- Li2CsICl2 (No. 121): PBEsol elastic stiffness c33 15.67 GPa, elastic stiffness c44 6.69 GPa, Poisson's ratio (Voigt–Reuss–Hill average) 0.405, longitudinal sound velocity vl (polycrystalline) 2.417 km s⁻¹, transverse sound velocity vt of the polycrystalline aggregate 0.968 km s⁻¹, elastic-constant Debye temperature TD 107.0 K
- SrAgAl (No. 189), in the SrAgIn lattice: PBEsol elastic stiffness c33 55.81 GPa, elastic stiffness c44 26.48 GPa, Poisson's ratio (Voigt–Reuss–Hill average) 0.388
- LaBi (No. 123), in the LaSb lattice: N12 elastic stiffness c33 121.6 GPa, elastic stiffness c44 15.05 GPa, Poisson's ratio (Voigt–Reuss–Hill average) 0.331
- Mg4PdAg2 (R-3m): HSE06 elastic stiffness c33 96.18 GPa, elastic stiffness c44 28.96 GPa, Poisson's ratio (Voigt–Reuss–Hill average) 0.294, longitudinal sound velocity vl (polycrystalline) 4.328 km s⁻¹, transverse sound velocity vt of the polycrystalline aggregate 2.339 km s⁻¹, elastic-constant Debye temperature TD 289.1 K